Calculated properties

1. Ru(CH3C(CH)C(CH2)CH3)(CO)3 adsorbed on Ru(10-11): r2SCAN+rVV10//rev-vdW-DF2 (remark: the same calculation in rev-vdW-DF2 missed its lab check; some starts fell apart, so it may be short-lived) energy of formation from Ru(s), CH4(g), H2O(g) and H2(g) 7.77 eV
2. Mo(110) with adsorbed MoBr: optB88-vdW//rev-vdW-DF2 (remark: the same calculation in rev-vdW-DF2 missed its lab check; some starts fell apart, so it may be short-lived) formation energy E_f with respect to solid molybdenum and gaseous HBr and H2 -1.08 eV
3. F on O's site in amorphous InGaZnO4, at an O site originally bonded to Ga at 1.81 Å, Zn at 2.00 Å, In at 2.10 Å, Fermi level at the conduction band minimum, against ½F2 and ½O2: DFT-r2SCAN (remark: a learned potential made the glass; not checked against measurements; one site in one model) formation energy in charge state +1 -1.03 eV